{"compound": "reaction of H2O2 with SiH(OH)2(GeH3) in water to give H2O and Si(OH)3(GeH3)", "system": "in pure water, 1 M undissociated molecules, continuum solvation only", "method": "DLPNO-CCSD(T)/CBS//B3LYP-D4 plus ωB97M-V/SMD solvation", "remark": "checked against only a few measurements", "free-energy change ΔG from reactants to products at 25 °C [kJ mol⁻¹]": -459.3}
{"compound": "aq. reaction forming Zr(OH)3(NH2) plus ZrF(OH)3 from HF plus Zr(OH)3(NHZr(OH)3)", "system": "in pure water, 1 M undissociated molecules, continuum solvation only", "method": "PBE0-D3(BJ)/SMD//B3LYP-D4", "remark": "checked against only a few measurements; the continuum hydrates HF too weakly", "free-energy change ΔG from reactants to products at 25 °C [kJ mol⁻¹]": -124.3}
{"compound": "aqueous reaction NH3 + Ga(OH)2(NHGa(OH)2(H2O))(H2O) → Ga(OH)2(NH2)(H2O) + Ga(OH)2(NH2)(H2O)", "system": "in pure water, 1 M undissociated molecules, continuum solvation only", "method": "DLPNO-CCSD(T)/CBS//B3LYP-D4 plus ωB97M-V/SMD solvation", "remark": "checked against only a few measurements", "free-energy change ΔG from reactants to products at 25 °C [kJ mol⁻¹]": -56.2}
{"compound": "reaction of H3PO4 with GeCl3(OGeH3) in water to give P(O)(OH)2(OGeCl3) and GeH3(OH)", "system": "in pure water, 1 M undissociated molecules, continuum solvation only", "method": "r2SCAN-D4/SMD//B3LYP-D4", "remark": "checked against only a few measurements", "free-energy change ΔG from reactants to products at 25 °C [kJ mol⁻¹]": 24.6}
{"compound": "aqueous reaction HF + Si(OH)3(OSiF(OSi(OH)3)2) → Si(OH)4 + Si(OH)3(OSiF2(OSi(OH)3))", "system": "in pure water, 1 M undissociated molecules, continuum solvation only", "method": "ωB97M-V/C-PCM//B3LYP-D4", "remark": "checked against only a few measurements", "free-energy change ΔG from reactants to products at 25 °C [kJ mol⁻¹]": -9.6}
{"compound": "Si(NH2)3(NHSiH3) + H3PO4 → NH3 + Si(NH2)2(NHSiH3)(OP(O)(OH)2) in aqueous solution", "system": "in pure water, 1 M undissociated molecules, continuum solvation only", "method": "LC-ωPBE-D3(BJ)/SMD//B3LYP-D4", "remark": "checked against only a few measurements", "free-energy change ΔG from reactants to products at 25 °C [kJ mol⁻¹]": -83.8}
{"compound": "reaction of HF with SiHBr(SiH3)2 in water to give HBr and SiHF(SiH3)2", "system": "in pure water, 1 M undissociated molecules, continuum solvation only", "method": "DLPNO-CCSD(T)/CBS//B3LYP-D4 plus ωB97M-V/SMD solvation", "remark": "checked against only a few measurements; the continuum hydrates HF too weakly", "free-energy change ΔG from reactants to products at 25 °C [kJ mol⁻¹]": -9.2}
{"compound": "reaction of HF with Ge(OH)(GeH3)3 in water to give GeH4 and GeF(OH)(GeH3)2", "system": "in pure water, 1 M undissociated molecules, continuum solvation only", "method": "r2SCAN-D4/SMD//B3LYP-D4", "remark": "checked against only a few measurements; the continuum hydrates HF too weakly", "free-energy change ΔG from reactants to products at 25 °C [kJ mol⁻¹]": -45.5}
{"compound": "the aqueous reaction H7FO12Si8 (SMILES F[Si]12O[SiH]3O[SiH]4O[SiH]5O[SiH](O3)O[SiH](O[SiH](O5)O[SiH](O4)O1)O2) + H3PO4 → H10FO16PSi8 (SMILES O=P(O)(O)O[Si]1(F)O[SiH]2O[SiH]3O[SiH](O)O[SiH]4O[SiH](O3)O[SiH](O2)O[SiH](O4)O1)", "system": "undissociated molecules at 1 mol/L in pure water, no explicit solvent", "method": "r2SCAN-D4/SMD//B3LYP-D4", "remark": "checked against only a few measurements", "free-energy change ΔG from reactants to products at 25 °C [kJ mol⁻¹]": 24.6}
{"compound": "aqueous-phase reaction of Zn(OH)(OZn(OH)(H2O)2)(H2O)2 with HBr to give ZnBr(OH)(H2O)2 and Zn(OH)2(H2O)2", "system": "in pure water, 1 M undissociated molecules, continuum solvation only", "method": "PBE0-D3(BJ)/SMD//B3LYP-D4", "remark": "checked against only a few measurements", "free-energy change ΔG from reactants to products at 25 °C [kJ mol⁻¹]": -64.2}
{"compound": "reaction of Si(CH3)2(OSiH3)2 with H2O in water to give Si(OH)(CH3)2(OSiH3) and SiH3(OH)", "system": "in pure water, 1 M undissociated molecules, continuum solvation only", "method": "DLPNO-CCSD(T)/CBS//B3LYP-D4 plus ωB97M-V/SMD solvation", "remark": "checked against only a few measurements", "free-energy change ΔG from reactants to products at 25 °C [kJ mol⁻¹]": 9.5}
{"compound": "aq. reaction forming Al(OH)2(OOH)(H2O) plus Si(OH)4 from H2O2 plus Si(OH)3(OAl(OH)2(H2O))", "system": "in pure water, 1 M undissociated molecules, continuum solvation only", "method": "LC-ωPBE-D3(BJ)/SMD//B3LYP-D4", "remark": "checked against only a few measurements", "free-energy change ΔG from reactants to products at 25 °C [kJ mol⁻¹]": 34.5}
{"compound": "the aqueous reaction NH2OH + Si(OH)3(OB(OH)2) → B(OH)2(ONH2) + Si(OH)4", "system": "undissociated molecules at 1 mol/L in pure water, no explicit solvent", "method": "ωB97M-V/C-PCM//B3LYP-D4", "remark": "checked against only a few measurements", "free-energy change ΔG from reactants to products at 25 °C [kJ mol⁻¹]": -1.4}
{"compound": "aqueous reaction H2O + Zn(OH)(OZn(OH)(H2O)2)(H2O)2 → Zn(OH)2(H2O)2 + Zn(OH)2(H2O)2", "system": "in pure water, 1 M undissociated molecules, continuum solvation only", "method": "DLPNO-CCSD(T)/CBS//B3LYP-D4 plus ωB97M-V/SMD solvation", "remark": "checked against only a few measurements", "free-energy change ΔG from reactants to products at 25 °C [kJ mol⁻¹]": 42.8}
{"compound": "reaction of CH3C(O)OOH with GeF2(SiH3)2 in water to give CH3COOH and GeF2(SiH3)(OSiH3)", "system": "in pure water, 1 M undissociated molecules, continuum solvation only", "method": "r2SCAN-D4/SMD//B3LYP-D4", "remark": "checked against only a few measurements", "free-energy change ΔG from reactants to products at 25 °C [kJ mol⁻¹]": -434.6}
{"compound": "the aqueous reaction Si(OCH3)3(CH2OC(O)(CH2CH2CH3)) + H2O → Si(OH)(OCH3)2(CH2OC(O)(CH2CH2CH3)) + CH3OH", "system": "undissociated molecules at 1 mol/L in pure water, no explicit solvent", "method": "DLPNO-CCSD(T)/CBS//B3LYP-D4 plus ωB97M-V/SMD solvation", "remark": "checked against only a few measurements", "free-energy change ΔG from reactants to products at 25 °C [kJ mol⁻¹]": -12.3}
{"compound": "the aqueous reaction HBr + S(GeH3)(GeH2OH) → GeH2Br(OH) + SH(GeH3)", "system": "undissociated molecules at 1 mol/L in pure water, no explicit solvent", "method": "DLPNO-CCSD(T)/CBS//B3LYP-D4 plus ωB97M-V/SMD solvation", "remark": "checked against only a few measurements", "free-energy change ΔG from reactants to products at 25 °C [kJ mol⁻¹]": -36.3}
{"compound": "reaction of H2O with GeH2F(GeH3) in water to give GeH4 and GeH2F(OH)", "system": "in pure water, 1 M undissociated molecules, continuum solvation only", "method": "ωB97M-V/SMD//B3LYP-D4", "remark": "checked against only a few measurements", "free-energy change ΔG from reactants to products at 25 °C [kJ mol⁻¹]": -16.2, "reaction energy (electronic, no ZPE or thermal corrections) [kJ mol⁻¹]": -1.9}
{"compound": "reaction of Si(OH)2(OSiH3)(CH2CH2CH2NH2) with H2O in water to give Si(OH)3(CH2CH2CH2NH2) and SiH3(OH)", "system": "in pure water, 1 M undissociated molecules, continuum solvation only", "method": "PBE0-D3(BJ)/SMD//B3LYP-D4", "remark": "checked against only a few measurements", "free-energy change ΔG from reactants to products at 25 °C [kJ mol⁻¹]": 9.8}
{"compound": "reaction of HF with SiHF2(SiH3) in water to give SiHF3 and SiH4", "system": "in pure water, 1 M undissociated molecules, continuum solvation only", "method": "PBE0-D3(BJ)/SMD//B3LYP-D4", "remark": "checked against only a few measurements; the continuum hydrates HF too weakly", "free-energy change ΔG from reactants to products at 25 °C [kJ mol⁻¹]": -136.1}
{"compound": "reaction of SiH2F(SiH3) with H2O2 in water to give SiH2F(OSiH3) and H2O", "system": "in pure water, 1 M undissociated molecules, continuum solvation only", "method": "ωB97M-V/C-PCM//B3LYP-D4", "remark": "checked against only a few measurements", "free-energy change ΔG from reactants to products at 25 °C [kJ mol⁻¹]": -538.2}
{"compound": "aqueous reaction H2O + H8Si4 (SMILES [SiH2]1[SiH2][SiH2][SiH2]1) → SiH2(OH)(SiH2SiH2SiH3)", "system": "in pure water, 1 M undissociated molecules, continuum solvation only", "method": "r2SCAN-D4/SMD//B3LYP-D4", "remark": "checked against only a few measurements", "free-energy change ΔG from reactants to products at 25 °C [kJ mol⁻¹]": -90.6}
{"compound": "reaction of Si(NH2)3(NHBH2) with H2O in water to give BH2(NH2) and Si(OH)(NH2)3", "system": "in pure water, 1 M undissociated molecules, continuum solvation only", "method": "ωB97M-V/C-PCM//B3LYP-D4", "remark": "checked against only a few measurements", "free-energy change ΔG from reactants to products at 25 °C [kJ mol⁻¹]": -61.0}
{"compound": "reaction in water with reactants H3PO4 and Si(OH)3(SiH3) and products Si(OH)3(OP(O)(OH)2) and SiH4", "system": "in pure water, 1 M undissociated molecules, continuum solvation only", "method": "LC-ωPBE-D3(BJ)/SMD//B3LYP-D4", "remark": "checked against only a few measurements", "free-energy change ΔG from reactants to products at 25 °C [kJ mol⁻¹]": -110.3}